Within rev-vdW-DF2, the surface reaction CH2CCHC_ads → CHCCHC_ads + H_ads on single-crystal Ru(10-11) (remark: this method missed its lab check) is found to have a transition-state energy relative to the adsorbed reactant of 0.31 eV. Within optB88-vdW//rev-vdW-DF2, the reaction COOH* → CO* + OH* on Mo/Si-terminated tetragonal MoSi2(110) (remark: the same calculation in rev-vdW-DF2 missed its lab check) is found to have a transition-state energy relative to the adsorbed reactant of 0.57 eV. Within rev-vdW-DF2, the surface reaction SiCl(CH3)3_ads → Si(CH3)3_ads + Cl_ads on single-crystal Co(0001) (remark: this method missed its lab check) is found to have a transition-state energy relative to the adsorbed reactant of 0.62 eV and an E_a,app (from the gas-phase reactant) of 0.07 eV. the surface reaction cyclo[CH2CH2CH2CH2CH2CH2CH2CH2](ads) → cyclo[CH2CH2CH2CH2CH2CH2CH2CH](ads) + H(ads) on Rh(211) was studied in RPBE//rev-vdW-DF2 (remark: the reactant is unbound in this method, so this means little), where its transition-state energy relative to the adsorbed reactant equals 0.55 eV. Within optB88-vdW//rev-vdW-DF2, *CH3CH2CH2 → *CH3CHCH2 + *H on C54-TiSi2(111) (Si-terminated) (remark: the same calculation in rev-vdW-DF2 missed its lab check) is found to have a transition-state energy relative to the adsorbed reactant of 1.32 eV. Within optB88-vdW//rev-vdW-DF2, the surface reaction CH2CH_ads → CH2C_ads + H_ads on single-crystal Ir(211) (remark: the same calculation in rev-vdW-DF2 missed its lab check) is found to have a transition-state energy relative to the adsorbed reactant of 0.65 eV. Within RPBE//rev-vdW-DF2, the reaction cyclo[CH2CH2CH2CH2CH2CH2CH2CH2]* → cyclo[CH2CH2CH2CH2CH2CH2CH2CH]* + H* on Si-terminated PtSi(011) (axes b < a < c) (remark: the reactant is unbound in this method, so this means little) is found to have a transition-state energy relative to the adsorbed reactant of 1.44 eV. the reaction Al(C2H5)3* → Al(C2H5)2* + C2H5* on Al/Ni-terminated NiAl(110) precovered with 1.8 (Cp) per nm² (1.64 nm² cell) was studied in RPBE//rev-vdW-DF2 (remark: only an estimate, as no saddle converged; the reactant is unbound in this method, so this means little), where its transition-state energy relative to the adsorbed reactant equals 0.04 eV. Within RPBE//rev-vdW-DF2, cleavage of oxygen from surface-bound OSiO, with SiO and O both staying adsorbed, on Mo3Si(110) terminated by silicon is found to have a transition-state energy relative to the adsorbed reactant of 1.18 eV. the surface reaction MoBr4_ads → MoBr3_ads + Br_ads on single-crystal Mo(110) was studied in RPBE//rev-vdW-DF2 (remark: the path may rise further; it probably has a faster way to split; only an estimate, as no saddle converged; a reactant or product has no intact minimum; further bonds break past the saddle), where its transition-state energy relative to the adsorbed reactant equals 0.00 eV and its E_a,app (from the gas-phase reactant) equals -4.07 eV. Within r2SCAN+rVV10//rev-vdW-DF2, AlH2(CH3)(ads) → AlH(CH3)(ads) + H(ads) on Al-terminated γ-TiAl(110) (remark: the same calculation in rev-vdW-DF2 missed its lab check; the slab's lower magnetic state isn't used) is found to have a transition-state energy relative to the adsorbed reactant of 0.00 eV and an E_a,app (from the gas-phase reactant) of -2.29 eV. Within optB88-vdW//rev-vdW-DF2, the reaction Ti(NH)F2* → Ti(NH)F* + F* on N/Ti-terminated TiN(100) (remark: the same calculation in rev-vdW-DF2 missed its lab check) is found to have a transition-state energy relative to the adsorbed reactant of 1.75 eV. dissociation of adsorbed CCCC into 2 adsorbed C2 on the Al-terminated RuAl(100) surface was studied in rev-vdW-DF2 (remark: this method missed its lab check), where its transition-state energy relative to the adsorbed reactant equals 0.58 eV. the reaction HCHO* → HCO* + H* on Si-terminated MnP-type RhSi(011) (axes b < a < c) was studied in r2SCAN+rVV10//rev-vdW-DF2 (remark: the same calculation in rev-vdW-DF2 missed its lab check), where its transition-state energy relative to the adsorbed reactant equals 0.96 eV and its E_a,app (from the gas-phase reactant) equals -0.90 eV. HCl* → Cl* + H* on Al-terminated Al3Ta(110) was studied in RPBE//rev-vdW-DF2, where its transition-state energy relative to the adsorbed reactant equals 0.25 eV and its E_a,app (from the gas-phase reactant) equals 0.20 eV. Within optB88-vdW//rev-vdW-DF2, the reaction O3* → O2* + O* on Pt(111) (remark: the same calculation in rev-vdW-DF2 missed its lab check; it probably has a faster way to split) is found to have a transition-state energy relative to the adsorbed reactant of 0.09 eV and an E_a,app (from the gas-phase reactant) of -1.84 eV.